{"formula": "La-Zr-Zn compound LaZrZn2", "sg": "P4/mmm, no. 123", "xc": "DFT (r2SCAN)", "interband contribution to ε_2 at 3 eV": 11, "interband contribution to ε_2 at 5 eV": 5.6}